Ti(cyclo[CCHCHCHCHCH]) adsorbed on Si-terminated C49-TiSi2(021) (axes a < c < b) by rev-vdW-DF2 (remark: this method missed its lab check) -> formation energy (against Ti(s), CH4(g) and H2(g)) 4.51 eV
CH₂CCCH/Rh(211) adsorption system by r²SCAN+rVV10//rev-vdW-DF2 (remark: the same calculation in rev-vdW-DF2 missed its lab check; the slab's lower magnetic state isn't used) -> formation energy (against CH4(g) and H2(g)) 3.89 eV
COH/Ru(101̄5) adsorption system by rev-vdW-DF2 (remark: this method missed its lab check) -> formation energy (against CH4(g), H2O(g) and H2(g)) 0.94 eV
PH/Mo(110) adsorption system by rev-vdW-DF2 (remark: this method missed its lab check) -> formation energy (against PH3(g) and H2(g)) -2.38 eV
SiH₃/Cu(111) adsorption system by r²SCAN+rVV10//rev-vdW-DF2 (remark: the same calculation in rev-vdW-DF2 missed its lab check) -> formation energy (against SiH4(g) and H2(g)) -0.80 eV
cyclo[CH2CH2CH2CH2CH] adsorbed on Mo/N-terminated β-Mo2N(001) by optB88-vdW//rev-vdW-DF2 (remark: the same calculation in rev-vdW-DF2 missed its lab check) -> formation energy (against CH4(g) and H2(g)) 3.04 eV
Cl on O's site in amorphous In-Ga-Zn oxide (In:Ga:Zn = 4:1:1), at an O site originally bonded to Ga at 2.07 Å, In at 2.18 Å, In at 2.19 Å, In at 2.20 Å, Fermi level at the conduction band minimum, against ½Cl2 and ½O2 by HISS (remark: a learned potential made the glass; not checked against measurements; one site in one model) -> formation energy (charge +1) 2.70 eV
single-atom O adsorbate on the mixed Al+Sc termination of Al₃Sc(111) by optB88-vdW//rev-vdW-DF2 (remark: the same calculation in rev-vdW-DF2 missed its lab check) -> formation energy (against H2O(g) and H2(g)) -2.37 eV
oxygen interstitial (O_i) in a-In-Ga-Zn-O with In:Ga:Zn = 2:1:3, at a site where it rests at charge 0 as a peroxide ion, with O bonded to Zn at 2.14 Å, In at 2.27 Å, In at 2.34 Å, and O bonded to Zn at 2.06 Å, Zn at 2.07 Å, Ga at 2.23 Å, Fermi level at the conduction band minimum, against ½O2 by HSE06 (relaxed in HSE06) (remark: a learned potential made the glass; not checked against measurements, and a related check on crystals missed; one site in one model) -> formation energy (charge 0) 0.03 eV, formation energy (charge -1) 0.35 eV
OH adsorbed on Mo/Si-terminated tetragonal MoSi2(110) by r²SCAN+rVV10//rev-vdW-DF2 (remark: the same calculation in rev-vdW-DF2 missed its lab check) -> formation energy (against H2O(g) and H2(g)) -0.91 eV
cyclic C(CH₃)N(CH₃)SiHN(CH₃) adsorbed on the Co(0001) surface by optB88-vdW//rev-vdW-DF2 (remark: the same calculation in rev-vdW-DF2 missed its lab check) -> formation energy (against CH4(g), NH3(g), SiH4(g) and H2(g)) 2.23 eV
C2H5 adsorbed on Si-terminated ZrSi2(021) (axes c < a < b) by r²SCAN+rVV10//rev-vdW-DF2 (remark: the same calculation in rev-vdW-DF2 missed its lab check) -> formation energy (against CH4(g) and H2(g)) 0.29 eV
N on O's site in amorphous In-Ga-Zn oxide (In:Ga:Zn = 1:1:4), at an O site originally bonded to Ga at 1.82 Å, Zn at 1.89 Å, Zn at 1.92 Å, Fermi level at the conduction band minimum, against ½N2 and ½O2 by HISS (remark: a learned potential made the glass; not checked against measurements, and a related check on crystals missed; one site in one model) -> formation energy (charge +1) 6.96 eV, formation energy (charge -1) 4.44 eV
H interstitial near the amorphous HfO₂/amorphous InGa₃Zn₂O₈ interface, 1.2 Å inside a-InGa₃Zn₂O₈ from interface 2, coordinated by 1 O (q = +1) or 2 Zn (q = -1), E_F = E_V of a-InGa₃Zn₂O₈, H₂ molecule reference by HSE06 (remark: one site in one model; not checked against measurements) -> formation energy (charge +1) -3.25 eV
one N atom replacing one O atom in amorphous In-Ga-Zn oxide (In:Ga:Zn atomic ratio 5:1:3), in place of an O atom that was bonded to Zn at 1.91 and 1.99 Å and In at 2.25 Å, Fermi level at the bottom of the conduction band, with 1/2 N₂ and 1/2 O₂ as references by HSE06 (relaxed in HSE06) (remark: a learned potential made the glass; not checked against measurements, and a related check on crystals missed; one site in one model) -> formation energy (charge +1) 4.83 eV, formation energy (charge 0) 4.66 eV, formation energy (charge -1) 3.99 eV
cyclo[CCHCHCHCH] adsorbed on Ni/Si-terminated NiSi(010) (axes b < a < c) by r²SCAN+rVV10//rev-vdW-DF2 (remark: the same calculation in rev-vdW-DF2 missed its lab check) -> formation energy (against CH4(g) and H2(g)) 5.47 eV